Simulation summary

* Al1 Ru3 Sb4 (R-3m, No. 166): r2SCAN+rVV10 theoretical band gap 0.00 eV
* CaSO4 (P-6): DD-r2SCANH theoretical band gap 6.79 eV
* Ca3 Sb4 Y2 (I4/mmm, No. 139): DFT-r2SCAN theoretical band gap 0.00 eV
* Fe1 Pd1 W2 (P4/mmm, No. 123): DFT-r2SCAN theoretical band gap 0.00 eV
* Fe2 Ir1 V1 (F-43m, No. 216): DFT-r2SCAN theoretical band gap 0.00 eV
* MgSc2NbO5N (P1): DFT-HSE06 theoretical band gap 4.54 eV
* ZnAl2Se4 (P-42c): DD-r2SCANH with spin-orbit coupling theoretical band gap 4.11 eV [experiment: ZnAl2Se4 (I-4): band gap = 3.5 eV (single crystal, 298 K)]
* Cu3 Ni2 Pd3 (P4mm, No. 99): DFT-r2SCAN theoretical band gap 0.00 eV